Calculated properties

crystal	symmetry	case	theory	volumetric strain [%]
sodium tetrachloroindate	R-3m	external pressure of 4.5 GPa	DFT (PBEsol)	-10.08